| compound | space group | case | functional | computed ε(lowest unoccupied) − ε(highest occupied) [eV] | total spin moment ms of the cell [μB] | largest atomic spin magnetic moment [μB] |
|---|---|---|---|---|---|---|
| Al7P6As | R3m | neutral arsenic antisite on the aluminum site (AsAl) (site 4 of 7), 56-atom cell | PBEsol0 | 0.972 | 0.000 | 0.000 |